DFT results

At the rev-vdW-DF2//r2SCAN+rVV10 level, the reaction O-Sn(NMe2)3* + H2O → O-Sn(NMe2)2(OH)* + HNMe2 (co-reactant's ligand exchange; following O-H* + Sn(NMe2)4 → O-Sn(NMe2)3* + HNMe2; the grafted Sn is bonded to one O of the surface) on silanol-terminated SiO2(101) in the α-cristobalite structure, α_OH = 4.9 OH/nm² (single silanols only) (1.63 nm² surface cell) (remark: r2SCAN+rVV10 missed its lab check on barriers; a barrierless path may exist; a lower path may exist) shows an E_a from the adsorbed state of 0.22 eV, a TS energy vs. separated reactants of -0.49 eV, an E_a,rev (from adsorbed products) of 0.24 eV and an overall energy barrier including desorption (largest rise from any state to a later one) of 0.68 eV. At the RPBE//r2SCAN+rVV10 level, the etch step H2O2(g) → H2O (near the surface, with no covalent bond to it) + O (on a further Si and a further Si), with the surface's Si-Si parted (the first reaction of H2O2 near the Si-Ge back bond of (*Ge)2(*SiH)SiH; Ge in place of two of the site's Si neighbours) on H-terminated Si(100)-(2×1), one H per dimer atom (1.18 nm² surface cell) (remark: r2SCAN+rVV10 missed its lab check on barriers; another bond may react more easily) shows an E_a from the adsorbed state of 0.81 eV, an E_TS relative to the separated reactants of 0.95 eV, a barrier height for the reverse reaction of 4.92 eV and an overall barrier (largest rise from any state to a later one) of 0.95 eV. At the RPBE//r2SCAN+rVV10 level, the etch step (*Ge)(*GeH)(*Si)SiH + HCl(g) → (*GeH)(*Si)SiHCl + *GeH (HCl breaking the Si-Ge back bond) on Si0.5Ge0.5(100)-(2×1), with one H on each dimer atom (at the Si that starts bonded to H at 1.49, Si at 2.36, Ge at 2.40 and Ge at 2.45 Å, whose 2.40 Å bond breaks, 1.22 nm² cell) (remark: r2SCAN+rVV10 missed its lab check on barriers; a lower path may exist; one random arrangement of the alloy) shows an E_a (from the adsorbed state) of 1.59 eV, an E_TS (relative to separated reactants) of 1.73 eV, a backward barrier of 1.36 eV and an overall energy barrier (largest rise from any state to a later one) of 1.73 eV. According to r2SCAN+rVV10, the reaction Hf(NMe2)3* → Hf(NMe2)2* + NMe2* (further dissociation; following Hf(NMe2)4 → Hf(NMe2)3* + NMe2*; the grafted Hf is bonded to one N of the surface) on bare β-Si3N4(0001) (1.50 nm² surface cell) (remark: not checked against measurements; a lower path may exist; other bonds change too) has an E_act, measured from the start of the reaction coordinate of 3.95 eV, a reverse activation barrier E_a(rev) of 2.48 eV and an overall energy barrier (largest rise from any state to a later one) of 3.95 eV.